Calculated properties

* AgInTeS4 (Imma, #74): r2SCAN meta-GGA calculated lowest direct bandgap including spin-orbit interaction 1.05 eV
* Tl4I3Br (P2/c): r2SCAN+rVV10 calculated lowest direct bandgap including spin-orbit interaction 1.89 eV
* thallium barium tantalum sulfide TlBaTaS4 (P2_1/m, #11): r2SCAN+rVV10 calculated lowest direct bandgap including spin-orbit interaction 2.80 eV
* cesium strontium lead fluoride Cs2SrPbF6 (Fm-3m, #225): r2SCAN meta-GGA calculated lowest direct bandgap including spin-orbit interaction 4.86 eV
* iridium selenide IrSe2 (Pnma, #62): r2SCAN meta-GGA calculated lowest direct bandgap including spin-orbit interaction 0.60 eV
* barium bismuth niobium oxide BaBiNbO6 (P-31c, #163): r2SCAN meta-GGA calculated lowest direct bandgap including spin-orbit interaction 1.98 eV
* Bi6ZnO8(SO4)2 (C2, #5): r2SCAN meta-GGA calculated lowest direct bandgap including spin-orbit interaction 3.13 eV
* thallium indium aluminum telluride Tl2InAlTe4 (C2, #5): r2SCAN+rVV10 calculated lowest direct bandgap including spin-orbit interaction 1.42 eV
* TlRe6Se8Cl3 (P-1, #2): r2SCAN meta-GGA calculated lowest direct bandgap including spin-orbit interaction 1.63 eV
* rubidium platinum oxide Rb4PtO2 (R-3m, #166): r2SCAN+rVV10 calculated lowest direct bandgap including spin-orbit interaction 1.12 eV
* rubidium hafnium selenide Rb2HfSe3 (Cmcm, #63): r2SCAN+rVV10 calculated lowest direct bandgap including spin-orbit interaction 1.79 eV
* K3ScSb2Se6 (C2/m): r2SCAN+rVV10 calculated lowest direct bandgap including spin-orbit interaction 1.54 eV